Relaxed structures from a DFT study of interstitial O near the interface of Si2N2O on Si(001)

They can include metastable forms and reference structures, such as a clean host or a free molecule. Learned potentials proposed many of the starting structures, and made any amorphous part.

A periodic cell (H16N100O51Si322, charge -2), relaxed in HSE06:
489
Lattice="11.5491 11.5491 0 -11.5491 11.5491 0 -0.0578 0.2343 28.0609" pbc="T T T"
O -4.233 7.476 0.091
O 7.329 7.552 0.105
N -0.202 0.207 0.167
N -0.198 11.717 0.181
N -8.008 14.892 0.345
N 3.591 14.85 0.564
Si -1.993 15.397 0.607
Si -2.034 3.9 0.739
Si -5.009 11.501 0.675
Si 6.569 11.491 0.674
Si -5.693 7.628 0.852
Si 5.875 7.645 0.877
Si 1.366 7.767 0.916
Si -10.15 11.875 0.891
Si 1.404 11.888 0.898
Si -6.399 15.24 0.905
Si 1.366 19.291 0.901
Si -1.071 7.798 1.022
Si -1.839 11.644 0.977
Si 9.727 11.633 0.986
Si 5.183 15.257 1.036
Si -1.067 19.329 1.018
Si 2.116 4.022 1.13
Si 2.115 15.58 1.196
Si -9.646 9.792 2.034
Si -1.897 17.351 2.043
Si -1.91 5.858 2.107
Si -5.598 9.646 2.086
Si 5.962 9.656 2.109
Si 1.905 9.811 2.051
Si -5.72 13.361 2.123
Si 5.614 5.704 2.183
Si 5.863 13.336 2.16
Si -1.992 13.613 2.23
Si 5.62 17.286 2.235
Si -1.992 2.046 2.263
Si -1.791 9.677 2.257
Si -1.779 21.211 2.26
Si 1.7 2.086 2.406
Si 1.94 5.977 2.365
Si 1.683 13.634 2.432
Si 1.946 17.539 2.398
Si -7.648 9.754 3.379
Si 3.903 9.759 3.392
Si -3.869 17.346 3.428
Si -3.88 5.822 3.478
Si 3.822 13.448 3.492
Si -7.723 13.463 3.489
Si -0.052 5.769 3.607
Si -3.768 9.612 3.562
Si 7.796 9.612 3.572
Si 0.096 9.744 3.62
Si -3.891 13.535 3.58
Si 7.671 13.516 3.624
Si -0.068 17.317 3.593
Si 0.106 21.29 3.619
Si -0.157 2.041 3.745
Si 3.85 5.924 3.684
Si -0.184 13.577 3.748
Si 3.844 17.486 3.72
Si -3.861 3.931 4.91
Si -3.852 7.713 4.928
Si -0.003 7.763 4.92
Si -7.669 7.905 4.933
Si 3.881 7.891 4.915
Si -7.711 11.591 4.886
Si -3.841 11.579 4.902
Si 3.841 11.591 4.903
Si 7.722 11.563 4.933
Si -7.702 15.428 4.867
Si 3.846 15.421 4.87
Si -3.86 15.481 4.891
Si -3.848 19.237 4.902
Si -0.007 19.303 4.915
Si -0.018 0.07 5.013
Si -0.028 11.618 5.02
Si -0.061 15.489 5.046
Si -0.054 3.942 5.057
Si -5.789 15.483 6.244
Si -1.99 3.935 6.345
Si 1.946 3.893 6.274
Si -5.767 7.807 6.312
Si -1.93 7.754 6.305
Si 1.937 7.783 6.272
Si 5.787 7.795 6.294
Si -9.61 11.617 6.299
Si -5.779 11.609 6.252
Si -1.964 11.59 6.334
Si 1.934 11.616 6.303
Si 5.772 11.603 6.265
Si 9.602 11.588 6.345
Si 1.939 15.438 6.269
Si -1.994 15.484 6.336
Si 5.754 15.481 6.253
Si -1.934 19.297 6.296
Si 1.93 19.332 6.274
Si 1.949 5.826 7.614
Si 5.746 5.837 7.635
Si -5.779 13.558 7.606
Si 5.771 13.555 7.614
Si 1.947 17.371 7.611
Si 5.744 17.388 7.64
Si -1.952 5.842 7.694
Si -9.643 9.695 7.658
Si -5.775 9.729 7.67
Si -1.962 9.678 7.692
Si 1.908 9.695 7.659
Si 5.775 9.715 7.665
Si 9.591 9.669 7.691
Si -9.616 13.544 7.654
Si -1.96 13.543 7.664
Si 1.929 13.544 7.654
Si 9.594 13.542 7.671
Si -1.954 17.388 7.689
Si -0.008 2.001 8.999
Si -3.892 5.834 9.029
Si 0.02 5.801 8.984
Si 3.833 5.818 9.013
Si -7.712 9.717 9.02
Si -0.01 9.691 9.024
Si 3.84 9.712 9.019
Si -0.013 13.549 8.996
Si -7.692 13.573 8.993
Si -3.884 13.556 9.012
Si 3.854 13.571 8.995
Si 7.666 13.555 9.016
Si 0.017 17.347 8.981
Si -3.891 17.383 9.027
Si 3.829 17.366 9.014
Si -0.009 21.237 9.025
Si -3.881 9.724 9.059
Si 7.668 9.719 9.056
Si 0.012 7.723 10.323
Si 3.832 7.755 10.333
Si 0.012 19.268 10.324
Si 3.831 19.305 10.33
Si 0.001 3.9 10.4
Si -3.898 7.766 10.359
Si 7.651 7.764 10.36
Si -11.56 11.642 10.364
Si -0.01 11.645 10.365
Si -7.706 11.677 10.366
Si -3.881 11.672 10.409
Si 3.843 11.674 10.365
Si 7.665 11.667 10.408
Si -0.002 15.447 10.399
Si -7.726 15.455 10.416
Si -3.883 15.452 10.412
Si 3.821 15.454 10.417
Si 7.667 15.452 10.414
Si -1.929 7.73 11.635
Si -1.93 19.278 11.635
Si -5.824 7.731 11.705
Si 5.726 7.73 11.708
Si 1.923 7.761 11.694
Si -9.631 11.716 11.722
Si -1.929 11.658 11.727
Si 1.919 11.715 11.723
Si 9.618 11.656 11.724
Si 1.924 19.308 11.693
Si -1.932 3.894 11.762
Si 1.9 3.901 11.815
Si -5.816 11.682 11.771
Si 5.732 11.679 11.772
Si -5.811 15.435 11.791
Si -1.934 15.443 11.763
Si 1.898 15.448 11.815
Si 5.737 15.433 11.791
Si -1.919 9.658 12.945
Si -1.923 21.207 12.944
Si -9.64 9.744 12.95
Si -5.849 9.682 12.983
Si 1.908 9.745 12.954
Si 5.697 9.68 12.988
Si -1.97 5.862 13.057
Si 1.924 5.875 13.115
Si -5.802 17.37 13.114
Si -1.973 17.41 13.058
Si 1.924 17.422 13.115
Si 5.747 17.371 13.11
Si -1.891 1.982 13.174
Si -1.891 13.533 13.179
Si -9.657 13.547 13.262
Si 1.891 13.546 13.264
Si -5.827 13.564 13.254
Si 5.72 13.561 13.253
Si -3.878 9.549 14.2
Si 7.669 9.548 14.204
Si -7.773 9.704 14.332
Si 3.774 9.701 14.34
Si 0.001 9.833 14.279
Si 0 21.383 14.272
Si -0.054 5.998 14.388
Si -0.057 17.547 14.387
Si -3.873 5.783 14.46
Si 3.852 5.808 14.51
Si -3.817 13.494 14.526
Si 7.733 13.489 14.52
Si -3.874 17.331 14.466
Si 3.854 17.356 14.506
Si -0.033 2.044 14.687
Si -7.758 13.538 14.707
Si 3.791 13.536 14.709
Si -0.033 13.594 14.691
Si -3.894 11.37 15.59
Si 7.654 11.37 15.594
Si -3.948 7.757 15.724
Si 3.772 7.81 15.724
Si -0.024 8.005 15.665
Si -3.952 19.305 15.728
Si 3.776 19.363 15.713
Si -0.028 19.558 15.658
Si -0.001 4.196 15.846
Si -0.001 15.746 15.847
Si -3.738 3.894 15.889
Si -7.754 11.443 15.907
Si 3.791 11.44 15.913
Si -0.114 11.499 15.944
Si -3.74 15.446 15.901
Si -0.113 23.048 15.938
Si 3.806 4.009 16.084
Si 3.811 15.557 16.08
Si -1.997 8.234 16.907
Si -5.707 10.69 16.894
Si 5.841 10.689 16.9
Si -2 19.781 16.906
Si 1.846 7.872 17.087
Si -5.895 8.174 17.053
Si 5.65 8.177 17.061
Si 1.848 19.429 17.068
Si -2.192 11.128 17.168
Si 9.361 11.122 17.164
Si -5.658 15.219 17.236
Si 5.899 15.212 17.226
Si -1.827 4.433 17.301
Si 1.795 4.648 17.325
Si -9.725 11.112 17.258
Si 1.82 11.108 17.269
Si -1.824 15.984 17.309
Si 1.801 16.197 17.318
N 1.677 6.306 18.024
N 1.89 9.447 17.984
N -2.455 9.596 18.043
N 9.094 9.596 18.041
O 9.287 12.549 18.009
O -2.283 12.557 18.006
N 1.683 17.867 17.991
N 1.893 21.006 17.97
N 6.091 13.736 18.25
H -1.506 3.361 18.262
N -5.473 13.745 18.262
H -1.509 14.912 18.272
O -6.215 7.245 18.403
O 5.321 7.254 18.416
O 1.498 15.028 18.442
O 1.494 3.501 18.478
Si -1.788 6.591 18.455
Si -1.783 18.145 18.46
N -9.617 12.215 18.601
N 1.92 12.202 18.609
N -5.249 16.238 18.63
N 6.33 16.232 18.611
Si -5.402 12.045 18.728
Si 6.145 12.042 18.735
N -3.298 7.164 19.072
N -3.295 18.717 19.081
Si 1.725 2.211 19.422
Si 5.496 5.977 19.428
Si 1.721 13.762 19.426
Si 5.509 17.51 19.411
Si -3.257 8.854 19.473
Si 8.294 8.861 19.478
Si -2.71 13.006 19.497
Si 8.845 12.999 19.492
Si -4.914 14.808 19.513
Si 6.648 14.801 19.498
N -0.542 7.038 19.638
N -6.701 11.209 19.593
N 4.844 11.206 19.6
N -0.528 18.599 19.623
Si 1.104 6.558 19.68
Si 1.639 9.458 19.692
Si -8.24 11.892 19.714
Si 3.301 11.886 19.717
Si 1.122 18.112 19.654
Si 1.645 21.009 19.68
H -3.66 6.685 19.891
O -4.74 9.395 19.915
O 6.808 9.409 19.909
N -4.067 12.027 19.872
N 7.488 12.031 19.879
N 3.373 13.592 19.941
H -3.649 18.237 19.902
N 4.098 5.137 19.995
O 0.06 9.64 20.033
N -8.184 13.602 19.966
N -3.318 14.562 19.977
N 8.25 14.561 19.959
N 4.125 16.66 19.96
O 0.07 21.201 20.027
N 2.091 7.909 20.334
N 2.101 19.468 20.31
O -1.433 12.711 20.436
O 10.122 12.714 20.444
N -9.036 10.63 20.604
N 2.498 10.629 20.616
Si -0.72 8.388 20.725
Si -6.047 10.002 20.746
Si 4.121 14.947 20.652
Si -7.442 14.967 20.662
N 1.374 16.84 20.683
Si -0.704 19.94 20.722
N 1.33 5.312 20.776
O -5.286 6.467 20.818
O 6.255 6.484 20.832
Si 5.513 10.023 20.761
O 5.715 14.649 20.828
O -5.854 14.674 20.843
N 0.799 2.496 20.93
N -2.339 8.777 20.939
N 0.798 14.05 20.917
N -2.324 20.342 20.935
Si 2.987 5.479 21.239
Si 3.005 17.003 21.201
N -6.829 8.58 21.414
N 4.712 8.599 21.422
Si -0.708 2.065 21.59
Si -4.078 11.873 21.589
Si 7.481 11.893 21.601
Si -0.699 13.601 21.593
Si -3.119 3.26 21.676
Si -3.125 14.793 21.704
O -1.508 3.491 21.78
Si 1.328 3.905 21.789
Si 3.065 8.14 21.799
O -1.521 15.014 21.787
N 3.061 15.418 21.844
Si 1.333 15.483 21.787
Si 3.068 19.664 21.785
N 3.044 3.885 21.87
N -5.549 11.129 21.982
N 6 11.177 21.989
H -3.857 4.438 22.109
Si -5.676 7.419 22.112
Si 5.889 7.465 22.11
O -0.055 8.165 22.189
H -3.862 15.968 22.157
O -0.044 19.718 22.182
Si -9.137 10.76 22.284
Si 2.387 10.792 22.298
N -2.874 10.951 22.334
N 8.701 10.98 22.34
N 3.048 6.588 22.507
Si -2.895 9.272 22.483
Si 8.68 9.294 22.48
N -3.538 13.293 22.483
N 8.041 13.321 22.485
N 3.069 18.119 22.463
N -4.407 8.445 22.742
N 7.113 8.565 22.683
O -7.953 11.714 22.735
O 3.59 11.734 22.713
O -10.48 11.431 22.824
O 1.057 11.434 22.877
N -8.971 9.235 22.971
N 2.571 9.257 22.979
N -0.796 1.422 23.209
Si -6.433 11.866 23.225
Si 5.095 11.927 23.223
N -0.836 12.912 23.186
N 0.841 15.953 23.322
N 0.789 4.268 23.438
Si -2.435 12.238 23.403
Si 9.139 12.267 23.404
N -6.397 13.58 23.371
N 5.082 13.626 23.419
H -5.514 14.069 23.411
N 5.356 6.421 23.478
H 6.667 9.03 23.472
H 5.945 14.146 23.479
N 5.343 17.899 23.465
H -4.786 8.784 23.625
Si -0.468 19.547 23.747
Si -0.477 8.067 23.754
Si 0.812 1.079 23.884
O -3.638 6.018 23.885
N -1.844 9.112 23.914
Si 0.753 12.645 23.944
O -3.658 17.824 23.865
N -1.832 20.646 23.907
Si 3.761 5.982 23.988
N -1.047 6.492 23.964
N -9.363 13.683 23.952
N 2.13 13.659 24.042
Si 3.702 17.469 23.977
N -1.012 17.989 23.967
Si -7.685 14.159 24.293
N 3.481 4.319 24.426
Si -0.25 5.099 24.437
Si 3.769 14.201 24.363
N 3.376 15.863 24.444
Si -0.372 16.409 24.424
Si -5.069 5.945 24.622
Si 2.192 9.347 24.639
Si -5.039 17.59 24.637
Si 2.174 20.869 24.634
Si 1.881 3.685 24.667
Si -2.373 5.925 24.841
N 0.866 8.206 24.838
N -6.156 11.363 24.823
N 5.41 11.378 24.803
Si 1.647 15.17 24.78
Si -2.39 17.578 24.814
N 0.85 19.76 24.843
H -9.772 10.673 24.898
H 1.801 10.684 24.946
N -3.049 11.551 24.904
N 8.546 11.582 24.903
N -1.684 4.346 25.04
N -1.989 15.967 24.961
H -6.397 10.434 25.144
H 5.249 10.427 25.102
O -0.054 14.78 25.158
O -4.983 16.093 25.248
Si -2.381 10.021 25.283
Si 9.205 10.031 25.265
O 6.524 16.018 25.288
N 3.187 6.777 25.416
O -10.979 12.249 25.444
N 3.16 18.351 25.371
O 0.548 12.118 25.468
O -8.124 9.295 25.748
O 3.458 9.275 25.731
O -5.155 7.104 25.769
O 6.369 7.174 25.812
Si 1.455 18.49 25.85
N 0.668 5.522 25.876
Si 1.496 6.983 25.875
N 0.629 17.048 25.878
N -7.422 13.636 25.955
N 4.181 13.647 26.018
O -3.523 9.172 26.086
O 8.04 9.253 26.104
Si 5.445 12.537 26.062
Si -6.114 12.552 26.059
N -4.67 13.517 26.108
N 6.9 13.505 26.155
O -2.67 18.327 26.245
N 1.641 3.242 26.336
O -2.674 6.675 26.25
O -1.198 10.424 26.327
N 9.818 13.284 26.343
Si -1.545 14.92 26.261
O -1.141 22.033 26.277
Si -3.29 12.533 26.378
Si 8.284 12.527 26.377
N -1.748 13.208 26.358
Si -1.775 3.426 26.469
Si 10.987 12.009 26.54
N 1.917 14.906 26.514
Si -3.894 7.695 26.593
Si -0.591 11.952 26.558
Si -4.561 15.191 26.571
Si 6.884 15.162 26.639
Si -3.89 19.318 26.602
Si 3.503 19.47 26.634
Si 3.536 7.936 26.656
Si -8.592 13.991 27.139
Si 0.81 4.416 27.26
Si 3.078 14.006 27.27
N -3.063 15.352 27.305
Si 0.871 15.977 27.276
N -3.159 3.871 27.394
N 1.967 7.673 27.392
N 1.952 19.199 27.38
O -6.1 11.704 27.462
O 5.498 11.66 27.452
O -5.659 15.743 27.603
N -0.744 3.981 27.716
O -6.887 7.978 27.738
H -1.542 8.139 27.672
N -0.677 15.468 27.672
O 5.831 15.758 27.671
H -1.523 19.732 27.671
O 4.66 8.013 27.781
O -9.13 12.578 27.796
O 2.492 12.563 27.866
N -3.421 11.831 28.021
N 8.17 11.837 28.017
